Computed values

[transition-state theory with Eckart tunneling on ωB97M-V//ωB97X-D3(BJ)] gas-phase reaction Hf(CH3O)3Cp + Si(OH)2(OSiH3)2 → Hf(OSi(OH)(OSiH3)2)(CH3O)2Cp + CH3OH, second reactant: a molecular model of a geminal silanol; surface modeled: silica (remark: not checked against measurements; overstated, as the saddle lies below the reactants): log10 of the reaction probability per collision (100 °C, high-pressure limit) = -2.5, log10 of the reaction probability per collision (200 °C, high-pressure limit) = -3.9, log10 of the reaction probability per collision (300 °C, high-pressure limit) = -4.8, log10 of the reaction probability per collision (400 °C, high-pressure limit) = -5.4
[HSE06 on r²SCAN geometries] glassy InGaZnO4, O atom (bonded to 2 In and 1 Ga; 3.74 Å from the defect) at an O vacancy (charge 0; the missing O was bonded to 1 Ga and 3 Zn; nearest metals Ga at 1.5 Å, Zn at 1.5 Å, Zn at 2.6 Å, Zn at 2.7 Å and Ga at 3.6 Å) (remark: such values missed their lab check; a learned potential made the glass): quadrupole coupling C_Q of ¹⁷O = 5.46 MHz
[DFT-r2SCAN] ferroelectric LiTaO3 (space group R3c), interstitial As: Bader charge of the As atom (defect charge +5) = 2.85 e, Bader charge of the As atom (defect charge -1) = -0.14 e, Bader charge of the As atom (defect charge -3) = -1.10 e
[r²SCAN+rVV10] single Cu adatom on 1.5% biaxially tensile-strained W(110): distance to the nearest W atom (at the easiest hop's saddle) = 2.48 Å, height above the clean surface's outermost atom (at the easiest hop's saddle) = 2.01 Å, Bader charge (at the easiest hop's saddle) = -0.20 e, magnitude of its Hirshfeld spin moment (at the easiest hop's saddle) = 0.00 μB
[DFT-HSE06] O vacancy in W(110)/m-HfO2(010)/W(110) with Δn_O = +5.6 nm⁻², distance to the outermost electrode plane 9.1 Å, interface 2, in HfO2 (monoclinic), coordination 3 Hf, sheet density 9.4×10¹³ cm⁻² (remark: one site in one model; another charge is nearly as low): charge state at the electrode's Fermi level = 1 e, number of Bader electrons that the electrode gains from the defect = 0.40, shortest distance across the vacancy, Hf-Hf = 3.46 Å
[DFT-HSE06] N on O's site in amorphous In-Ga-Zn oxide (In:Ga:Zn = 10:1:1), at an O site originally bonded to Ga at 1.83 Å, Zn at 1.94 Å, In at 2.13 Å, Fermi level at the conduction band minimum, against ½N2 and ½O2 (remark: a learned potential made the glass; not checked against measurements, and a related check on crystals missed; a single hole may be bound too weakly; one site in one model; may include the glass's own relaxation): formation energy (charge 0) = 4.66 eV
[DFT-HSE06] (OH)_Se defect in isolated 1L 1T-ZrSe2 (remark: depends on the cell's size; not checked against measurements): formation energy when neutral (from O2 gas, H2 gas and solid Se) = -1.75 eV
[RPBE//rev-vdW-DF2] dissociation of adsorbed HCHO into adsorbed CH2 and O on Ni/Si-terminated NiSi(010) (b < a < c setting): activation barrier from the adsorbed reactant = 1.43 eV, energy of the transition state relative to the gas-phase reactant = -0.27 eV
[harmonic transition-state theory on r²SCAN+rVV10//rev-vdW-DF2] splitting of adsorbed SiCl3I into adsorbed SiCl3 and one iodine adatom on the silicon-terminated (210) face of HfSi (axis lengths b < c < a) (remark: the same calculation in rev-vdW-DF2 missed its lab check on barriers; the barrier may be too low, as DFT didn't follow the whole path; it probably has a faster way to split): log10 of the backward rate constant in s⁻¹ (300 °C, per site at unit coverages) = 3.0, log10 of the reaction probability per collision from the gas (300 °C) = 0.0
[DFT-PBEsol] otherwise H-covered 3C-SiC(001)-2×1, band of the bend of SiH bonded to two C and Si (the lower in wavenumber of 2 such; one mode per cell) at the reacting site after the step C2H2(g) → C2H2* (at the two atoms of one dimer (bare Si and bare Si)), in-plane cell area of 1.5 nm² (remark: not checked against measurements; the product may have lower forms; less sure, as it couples to atoms that were held): infrared intensity (per cell, field normal to the surface) = 0.1 km/mol
[scalar-relativistic r²SCAN] an isolated pair of neutral Al and Ru atoms, lowest electronic state found, the interaction energy over the bare nuclei's repulsion (remark: not checked against measurements): screening function (1.1 Å apart) = 0.00789, screening function (1.2 Å apart) = 0.00536, screening function (1.3 Å apart) = 0.00360, screening function (1.4 Å apart) = 0.00229, screening function (1.5 Å apart) = 0.00136, screening function (1.6 Å apart) = 0.000690
[binary-encounter-Bethe (BEB) theory on Hartree-Fock orbitals with an ωB97M-V threshold] gaseous BO2, name: boron dioxide (remark: not checked against measurements): electron-impact ionization rate coefficient (Maxwellian electrons, kT = 2 eV) = 1.4e-17 m³/s, electron-impact ionization rate coefficient (Maxwellian electrons, kT = 3 eV) = 2e-16 m³/s, electron-impact ionization rate coefficient (Maxwellian electrons, kT = 5 eV) = 2.2e-15 m³/s, electron-impact ionization rate coefficient (Maxwellian electrons, kT = 10 eV) = 1.7e-14 m³/s
[r²SCAN-D4/SMD//B3LYP-D4] Ge–Si oxidation by HO2⁻(aq) in SiGe modeled as the GeH(SiH3)(OH)-SiH3 cluster, stepwise oxidation mechanism, 3 additional explicit waters, etchant concentration 1 mol/L (remark: this method missed its lab check): Gibbs energy of the reactant complex relative to the separated reactants (25 °C) = 17.3 kJ/mol, Gibbs energy of the intermediate relative to the separated reactants (with the bond whole, 25 °C) = 2.5 kJ/mol, Gibbs energy of the second transition state relative to the separated reactants (Ge-O forms, Ge-Si breaks and O-O breaks, 25 °C) = 0.7 kJ/mol, Gibbs energy of the product complex relative to the separated reactants (25 °C) = -447.3 kJ/mol
[scalar-relativistic r²SCAN] an isolated pair of neutral Tc and Pb atoms, lowest electronic state found, the interaction energy over the bare nuclei's repulsion (remark: not checked against measurements; r2SCAN's free Tc atom has a configuration that isn't the lowest in CCSD(T); lacks spin-orbit coupling, which matters here): screening function (1.8 Å apart) = 0.000325, screening function (2 Å apart) = 7.76e-05, screening function (2.2 Å apart) = -5.26e-05, screening function (2.4 Å apart) = -0.000113
[rev-vdW-DF2//r²SCAN+rVV10] amorphous SiO2 with 4.1 OH/nm², HfCl4 adsorbed on a full inhibitor layer of butanoic acid (bound by nPrCOOH + OH* → C4H7O2* + H2O; 3.4 per nm²), A = 1.45 nm² per cell (remark: not checked against measurements; one patch of a glass that a learned potential made; the slab has a lower form): molecular adsorption energy (negative if bound) = -1.37 eV
[r²SCAN+rVV10//rev-vdW-DF2] CH3CH(CH2)CH3* on Al-terminated θ-CuAl2(001), in-plane cell area 1.46 nm² (remark: not checked against measurements; the surface itself rearranges; at best metastable in rev-vdW-DF2; may be far too high, as forms that rebuild the surface were set aside): mean formation energy per adsorbate (6.2 per nm², against CH4(g) and H2(g)) = 3.14 eV